Computed values

compound  symmetry  case  functional  remark  result
pristine Al(111)  -  surface Al atom (bonded to 6 Al, and to C of the adsorbate; 0.7 Å above the adsorbate-free surface's top heavy atom) beside reacted GaMe3 (split into C2H6Ga (on Al) and CH3 (on Al)), coverage 0.91 × 10¹⁴ cm⁻²  r2SCAN ΔSCF on r2SCAN+rVV10 geometries  its lab check passed, but had no case like this; other products may be lower  Al 2p3/2 binding energy (referenced to the Fermi level, calibrated to one measured line) 72.54 eV; Al 2p3/2 relative binding energy (substrate line set to zero) -0.11 eV; ΔBE_initial(Al 2p3/2) vs. substrate peak -0.19 eV; Al 2p3/2 core-level shift from the substrate line (final-state part only) 0.08 eV
short-circuited metal-ferroelectric-metal capacitor of P4mm KNbO3(001) with SrO-terminated SrNbO3(001) as the metal  -  17 cation planes thick, ending in NbO2, cubic perovskite SrNbO3 strained to fit the film, abrupt single-domain model, planes counted from the interface that the polarization points away from  r2SCAN+rVV10  not checked against measurements  mean net Bader charge on the cations of cation layer 7 2.83 e; mean net Bader charge on the cations of cation layer 8 0.83 e; mean net Bader charge on the cations of cation layer 9 2.81 e; mean net Bader charge on the cations of cation layer 10 0.83 e; mean net Bader charge on the cations of cation layer 11 2.80 e; mean net Bader charge on the cations of cation layer 12 0.83 e
C-doped asymmetric (8 -9 1 5)/(4 -3 -1 -15) grain boundary (86°) in hcp Ru  -  lowest-energy configuration from the search, coverage 3.86 nm⁻²  LAK + Landauer transport  the same calculation in r2SCAN missed its lab check on pure metals' clean boundaries; the solute changed the boundary's structure  excess specific resistance relative to the clean boundary -0.019 fΩ m²; RA product 0.803 fΩ m²; 1 − T̄ for electrons incident from the (8 -9 1 5) grain (T̄ = mean transmission probability) 53.9 %; 1 − T̄ for electrons incident from the (4 -3 -1 -15) grain (T̄ = mean transmission probability) 59.9 %; conductance per area from the Landauer formula 0.7087 ×10¹⁵ S/m²
adsorbed MoF5 + adsorbed Si → adsorbed MoF4 + adsorbed SiF on Si-terminated Mo3Si(110)  -  -  harmonic transition-state theory on optB88-vdW//rev-vdW-DF2  the same calculation in rev-vdW-DF2 missed its lab check on barriers; a bond is so stretched that an adsorbate may be little more than its pieces; the path may rise further; only an estimate, as no saddle converged  log10(k_rev/s⁻¹) at 300 °C, per site at unit coverages -0.1
gas-phase reaction B(vinyl)Cl2 → BHCl2 + C2H2  -  -  ωB97M-V//PBE0-D3(BJ)  not checked against measurements  enthalpy of activation, ΔH‡, at T = 298 K for one step 245.1 kJ mol⁻¹; ΔG‡ (298 K, 1 bar), one step 247 kJ mol⁻¹; ΔG‡ (500 K, 1 bar), one step 247 kJ mol⁻¹; ΔG‡ (700 K, 1 bar), one step 247 kJ mol⁻¹
amorphous InGaZnO4 (cooled at 270 K/ps)  -  Ga atom (neighbours O at 1.83, 1.87, 1.89 and 1.90 Å; nearest metal Zn at 2.94 Å; 4.63 Å from the defect) at an O vacancy (charge +1; the missing O was bonded to 1 In, 1 Ga and 2 Zn; nearest metals Ga at 1.8 Å, In at 2.1 Å, Zn at 2.3 Å, Zn at 2.5 Å and In at 3.6 Å)  HSE06 on r2SCAN geometries  not checked against measurements; a learned potential made the glass; this method's Ga and In couplings were 30 to 70% too small in two measured radicals; the isotropic part lacks core polarization; this form is never the stable one in HSE06  ⁶⁹Ga isotropic hyperfine coupling constant 59.5 MHz; ⁶⁹Ga principal HFCC (smallest in magnitude) 56.1 MHz; principal ⁶⁹Ga HFCC (middle in magnitude) 56.3 MHz; largest-magnitude principal component of the gallium-69 hyperfine interaction 66.2 MHz
polar orthorhombic (Pca21) ZrO2 with Ba on 3.12% of the cation sites and compensating vacancies on 1.56% of the O sites  -  (111) film under -3% biaxial strain, one quasirandom Zr31BaO63 supercell, lowest of the unconstrained polarization-reversal paths found, 32 f.u. reversed  r2SCAN meta-GGA  not checked against measurements  polarisation switching barrier 18.7 meV per formula unit
cesium copper selenide (Cs2Cu5Se4)  Cmcm, #63  structure optimized with r2SCAN, axes chosen so that b > c > a  r2SCAN + SOC + Boltzmann transport with a constant relaxation time  the same calculation in r2SCAN missed its lab check on Hall coefficients for a constant mean free path; a component's sign depends on the scattering that is assumed; so anisotropic that a polycrystal's value can lie far from the mean; numerically unsure, as it hardly conducts in one direction  ordinary Hall coefficient for B ∥ a and ω_cτ ≪ 1 at 295 K (R_H < 0 for electrons) 77.7 ×10⁻¹⁰ m³/C; weak-field ordinary Hall coefficient at 295 K with the magnetic field along the b axis 6.17 ×10⁻¹⁰ m³/C; R_H (ordinary, B → 0, B ∥ c, T = 295 K, negative if electron-like) -7.82 ×10⁻¹⁰ m³/C; direction-averaged initial slope dρ_H/dB of the ordinary Hall resistivity at 295 K (negative if electron-like) 25.3 ×10⁻¹⁰ m³/C
an isolated pair of neutral Tc and Lu atoms  -  lowest electronic state found, the interaction energy over the bare nuclei's repulsion  scalar-relativistic r2SCAN  not checked against measurements  ratio of the interatomic potential to the unscreened nuclear Coulomb repulsion at 0.8 Å 0.0107; ratio of the interatomic potential to the unscreened nuclear Coulomb repulsion at 0.9 Å 0.00705; ratio of the interatomic potential to the unscreened nuclear Coulomb repulsion at 1 Å 0.00463
vacant Zn site with added H near the interface between amorphous Al2O3 and the amorphous InGaZn4O7 beneath it  -  2.4 angstroms inside the InGaZn4O7 (amorphous) from interface 1  HSE06 hybrid DFT  one site in one model; includes a wider rearrangement of the stack; not checked against measurements  E_reaction (passivation, H2 reservoir) at E_F = E_midgap of amorphous InGaZn4O7, negative for exothermic -2.27 eV
silicon  Fd-3m, #227  interstitial Na at the (111) extrinsic stacking fault, charge state +1, relative to its most stable bulk site  HSE06 on r2SCAN geometries (VASP)  not checked against measurements  relative energy of the site adjacent to 4 silicon atoms at a distance of 0.4 Å from the middle of the fault -0.018 eV; relative energy of the site adjacent to 6 silicon atoms at a distance of 3.1 Å from the middle of the fault -0.709 eV
reaction OsF3(g) → OsF2(g) + F(g)  -  -  B2GP-PLYP-D3(BJ)//ωB97X-D3(BJ)  not checked against measurements  D_0 3.73 eV
heterophase boundary joining fcc Ir(111) to C40-structured TaSi2(0001)  -  stack given from the bottom up, 3/1 in-plane cell matching, maximum strain 0.7%, parallel close-packed rows  r2SCAN meta-GGA  this method missed its lab check; an idealized interface  work of adhesion of TaSi2 on Ir 5.39 J m-2
lutetium nickel germanide (LuNiGe3)  Cmmm, #65  r²SCAN geometry, c < a < b setting  r2SCAN + SOC + Boltzmann transport with a constant relaxation time  the same calculation in r2SCAN missed its lab check on Hall coefficients for a constant mean free path; a component's sign depends on the scattering that is assumed; so anisotropic that a polycrystal's value can lie far from the mean  ordinary Hall coefficient for B ∥ a and ω_cτ ≪ 1 at 295 K (R_H < 0 for electrons) 1.36 ×10⁻¹⁰ m³/C; weak-field ordinary Hall coefficient at 295 K with the magnetic field along the b axis 2.43 ×10⁻¹⁰ m³/C; R_H (ordinary, B → 0, B ∥ c, T = 295 K, negative if electron-like) 1.59 ×10⁻¹⁰ m³/C; direction-averaged initial slope dρ_H/dB of the ordinary Hall resistivity at 295 K (negative if electron-like) 1.79 ×10⁻¹⁰ m³/C
reaction H2SO4 + Ti(OH)3(OTi(OH)3) → Ti(OH)3(OS(O)2(OH)) + Ti(OH)4 in aqueous solution  -  in pure water, 1 M undissociated molecules, continuum solvation only  ωB97M-V/SMD//B3LYP-D4  checked against only a few measurements  Gibbs free energy change for the reaction at 25 °C -11.0 kJ mol⁻¹; ΔE_elec of reaction -0.9 kJ mol⁻¹
NF3 adsorbed on silanol-terminated α-cristobalite SiO2(101), 4.9 single (non-geminal) silanols per nm²  -  associative (non-dissociative) adsorption at 0.61 nm⁻²  ωB97M-V//r2SCAN+rVV10  the same calculation in r2SCAN+rVV10 missed its lab check  E_ads (negative for stable adsorption) -0.24 eV
amorphous 1:1:2 indium-gallium-zinc oxide  -  O atom (of a hydroxyl; neighbours Ga at 1.95 Å (which has 4 O), Zn at 2.01 Å (4 O), In at 2.35 Å (5 O); H at 0.981 Å; 0.98 Å from the defect) at interstitial H (charge +1; as a hydroxyl; nearest metals Ga at 2.5 Å, Zn at 2.6 Å, Zn at 2.6 Å, Ga at 2.7 Å and In at 2.7 Å)  HSE06 on r2SCAN geometries  such values missed their lab check; a learned potential made the glass  C_Q(¹⁷O) -5.70 MHz; EFG asymmetry parameter η 0.37
gas-phase dissociative electron attachment e⁻ + GeMe3F → GeMe2F⁻ + CH3  -  -  CCSD(T)//ωB97X-D3(BJ)  not checked against measurements  thermochemical reaction threshold ΔE(0 K) 1.75 eV
(110) NiAl with 6.5 Cl nm⁻² on its terrace  -  etch step *AlCl + *Cl → AlCl2(g) (the Al is an adatom, and takes Cl from the terrace), cell area 0.92 nm²  r2SCAN+rVV10  -  Al-Cl separation at the saddle point (bond formed in the reaction) 2.71 angstrom; Al–Cl distance at the saddle point, shorter of two bonds broken by the reaction 2.41 angstrom; r‡(Al-Cl), longer of two cleaved bonds 2.92 angstrom; Ni-Cl separation at the saddle point (bond broken in the reaction) 2.69 angstrom; lower bound on the imaginary frequency of the first-order saddle point 105 1/cm
gaseous GaMe3(NCMe)⁻  -  doublet, anion of: (acetonitrile)trimethylgallium  ωB97X-D3(BJ)  -  distance from central Ga to ligand C 2.018 angstrom; Ga-N internuclear distance 1.997 angstrom; θ_C-Ga-C 113 °; smallest carbon–gallium–nitrogen angle 104 °; largest C–Ga–N bond angle 108 °
SiH3Br* → SiH3* + Br* on the Si-terminated (10-11) surface of hexagonal MoSi2  -  -  harmonic transition-state theory on optB88-vdW//rev-vdW-DF2  the same calculation in rev-vdW-DF2 missed its lab check on barriers; the saddle is mainly another motion than the bond's breaking; further bonds break past the saddle  log10 of the forward rate constant in s⁻¹ at 200 °C 9.4; log10 of the forward rate constant in s⁻¹ at 300 °C 9.9; log10 of the forward rate constant in s⁻¹ at 400 °C 10.1; log10 of the reactive sticking coefficient at 300 °C -1.7
interstitial H inside the layer of free-standing monolayer InSe  -  -  r2SCAN+rVV10  one charge is never the lowest in HSE06 (negative U); such values missed their lab check  charge-state transition level (+1/0) referenced to the VBM 1.47 eV; charge-state transition level (+1/0) under the CBM 0.60 eV; (+1/0) charge transition level relative to the vacuum level -4.80 eV; charge-state transition level (0/-1) referenced to the VBM 1.17 eV; charge-state transition level (0/-1) under the CBM 0.90 eV; (0/-1) charge transition level relative to the vacuum level -5.10 eV
post-reaction complex of the ligand exchange NbBr5 + Al(C2H5)3 → Nb(C2H5)Br4 + Al(C2H5)2Br in the gas phase  -  singlet spin state  ωB97X-D3(BJ)  -  Al–Br distance (bond formed in the reaction) 2.42 angstrom; Mayer bond order of the Al–Br bond formed in the reaction 0.61
rutile TiO2 with 1 Ti replaced by Pb and 2 by Ta in a supercell of 8 formula units  -  stress-free monoclinic cell (Cm), most stable ordering examined, axes of the rutile prototype with a ≤ b, constant-strain values for one domain at 0 K  r2SCAN+rVV10 with PBEsol's Born charges and ε∞  this method missed its lab check; the cell is polar, so this may be a frozen ferroelectric's response; undoped rutile TiO2 comes out much too soft  min. principal dielectric constant (static) 16.1; middle eigenvalue of the static dielectric tensor 42.1; static dielectric constant κ along the highest-permittivity principal axis 46.0
gaseous Fe(C6H6)(C4H6)  -  C4H6: butadiene  ωB97M-V//PBE0-D3(BJ)  -  ground-state spin multiplicity 1
monoclinic hafnium dioxide  P2_1/c, #14  Sn_Hf center, charge -1, spin 1/2, about C1 symmetry, nucleus: O with 3 Hf at 2.09 to 2.21 Å and 1 Sn at 2.36 Å, 2.36 Å from the atom with the most spin  r2SCAN on HSE06 geometries  this charge is never the stable one; in a test radical the isotropic part was over 25% off the all-electron value  a_iso(¹⁷O) -60.6 MHz; ¹⁷O anisotropic hfi parameter (A∥ − a)/2 -5.86 MHz
gas-phase dissociative ionization e⁻ + InMe(nPr) → InMe + nPr⁺ (rearranged) + 2 e⁻  -  -  ωB97M-V//ωB97X-D3(BJ)  not checked against measurements  thermochemical reaction threshold ΔE(0 K) 8.02 eV
amorphous SiOCN containing 11 atomic percent hydrogen (modeled as Si40O40N18C10H14)  -  reaction Si-C + H2 → Si-H + H-C of one molecule with one Si-C bond, 3 typical bonds, averaged  PBE0-D3(BJ) on r2SCAN+rVV10 geometries  barely checked against measurements; the glass is a bond-switching model; probably about 0.2 eV too low, to judge by coupled cluster on molecules  energy of the transition state with respect to the separated reactants (free molecule and glass) 2.99 eV; barrier to reaction from the molecule's energetically most favourable state beside the bond 2.55 eV
a free-standing (100) film of 6 cation layers cut from polar orthorhombic (Pca21) Hf0.5Zr0.5O2  -  polar axis c, Hf and Zr in alternate planes, 2×1 cell, bare  r2SCAN+rVV10  not checked against measurements  distance between cation planes 1 and 2, counting from the positively polarised side 2.654 angstrom; distance between cation planes 2 and 3, counting from the positively polarised side 2.646 angstrom; distance between cation planes 3 and 4, counting from the positively polarised side 2.640 angstrom; distance between cation planes 4 and 5, counting from the positively polarised side 2.645 angstrom; distance between cation planes 5 and 6, counting from the positively polarised side 2.610 angstrom
aqueous conversion of [Cu(S2O3)(H2O)3]⁻ (roughly seesaw, singlet, ligand bound by 1 S) to [Cu(S2O3)(H2O)]⁻ (linear, singlet, ligand bound by 1 S)  -  balanced by liquid water; ligand, in any protonation state: thiosulfate  ωB97M-V/SMD//B3LYP-D4 with no outer waters  not checked against measurements  standard Gibbs free energy change at 25 °C -4.1 kJ mol⁻¹
amorphous In-Ga-O with In:Ga = 2:1  -  H atom (of a hydroxyl; nearest O at 1.007 and 1.62 Å; its O has In at 2.17 Å (which has 6 O), In at 2.21 Å (6 O), In at 2.34 Å (6 O)) at interstitial H (charge -1; as a hydroxyl; nearest metals In at 2.4 Å, In at 2.6 Å, In at 2.7 Å, In at 2.8 Å and Ga at 3.1 Å)  LAK on r2SCAN geometries  such values missed their lab check, which had only other elements; a learned potential made the glass; metals trap two of the electrons, and in HSE06 such forms are almost never as stable as charge +1  ²H quadrupolar coupling constant (C_Q) 0.177 MHz; EFG asymmetry parameter η 0.08
reaction Ti(CH3CH(CH3)O)2* + H* → Ti(CH3CH(CH3)O)* + CH3CH(CH3)OH* on N/Ti-terminated TiN(100)  -  -  optB88-vdW//rev-vdW-DF2  the same calculation in rev-vdW-DF2 missed its lab check  E_TS − E_IS, with the reactants adsorbed separately as the initial state 2.46 eV